Calculated properties

r²SCAN run on orthorhombic Y2RhP in Amm2 finished: 4d orbital population per Y atom (occupied states) = 2.0, centre of gravity of the occupied Y 4d states with respect to the Fermi energy = -2.32 eV, 4d orbital population per Rh atom (occupied states) = 8.4, centre of gravity of the occupied Rh 4d states with respect to the Fermi energy = -2.14 eV, 3p orbital population per P atom (occupied states) = 3.9, centre of gravity of the occupied P 3p states with respect to the Fermi energy = -3.21 eV
r²SCAN run on La3Zr in I4/mmm finished: La 5d projected DOS at the Fermi level (states/eV per La atom) = 0.91, La 4f projected DOS at the Fermi level (states/eV per La atom) = 0.14, Zr 4d projected DOS at the Fermi level (states/eV per Zr atom) = 1.78
r2SCAN+rVV10 run on Tl2CeI6 in R-3 finished: calculated smallest same-k valence-to-conduction gap with SOC = 0.84 eV
r²SCAN run on tetragonal La2ScGe2 in P4/mbm finished: m(La) = 0.05 μB, m(Sc) = 0.20 μB
r²SCAN run on Ba3AlSn2 in Pnma finished: mean Bader charge on barium atoms = 1.17 e, mean Bader charge on aluminum atoms = 0.05 e, mean Bader charge on tin atoms = -1.78 e
r2SCAN+rVV10 run on C16H28Cu4I4N4O2S2 in P-1 finished: absolute value of the nuclear quadrupole coupling constant of sulfur = 30.9 MHz, highest ν_NQR(S) = 16.6 MHz
HSE06 run on rhombohedral ordered Rb0.375K0.5Na0.125Br in R-3m finished: calculated Eg = 5.46 eV
r2SCAN+rVV10 run on triclinic C24H20N2O12 in P-1 finished: stiffness matrix element C24 = 12.6 GPa, stiffness matrix element C25 = -9.1 GPa, stiffness matrix element C26 = 3.2 GPa, stiffness matrix element C34 = 8.6 GPa, stiffness matrix element C35 = -6.8 GPa, stiffness matrix element C36 = -3.2 GPa
r²SCAN run on monoclinic Hf2Ta4Ga3C3 in C2/c finished: 5d orbital population per Hf atom (occupied states) = 3.0, centre of gravity of the occupied Hf 5d states with respect to the Fermi energy = -3.36 eV, 5d orbital population per Ta atom (occupied states) = 3.9, centre of gravity of the occupied Ta 5d states with respect to the Fermi energy = -3.55 eV, 4s orbital population per Ga atom (occupied states) = 1.1, centre of gravity of the occupied Ga 4s states with respect to the Fermi energy = -6.74 eV
r²SCAN run on orthorhombic CrBAsO in Pmc21 finished: net spin moment = 0.00 μB/atom
r2SCAN+rVV10 run on monoclinic RbLiWS4 in P21/m finished: heat of formation = -1.04 eV/atom
r²SCAN run on tetragonal Zr2ZnAl in P4/mmm finished: volume = 18.7 Å^3/atom
r2SCAN + SOC run on rhombohedral TeSe2 in R-3m finished: spin splitting ΔEVB = 0.00 meV, spin-splitting parameter α of the valence band = 0.00 eV Å, conduction band spin-splitting energy = 0.00 meV, CB spin-splitting coefficient α = 0.00 eV Å
r²SCAN run on hexagonal YZrFe8B2 in P6/mmm finished: heat of formation = -0.17 eV/atom
r2SCAN shifted to the HSE06 gap run on Rb2Tl2CdF6 in C2/m finished: direct absorption edge (α = 1 μm⁻¹) = 5.21 eV, calculated optical absorption onset relative to Eg = 0.40 eV, direct absorption edge (α = 10 μm⁻¹) = 5.35 eV, direct-transition absorption coefficient α(589 nm) = 0.00 per μm, limiting efficiency of a 0.5-micrometre-thick solar cell based on the direct absorption spectrum = 0.0 %
r2SCAN+rVV10 run on MgS in P63/m finished: 3p orbital population per S atom (occupied states) = 5.5, centroid of the occupied S 3p PDOS (E_VBM = 0) = -1.17 eV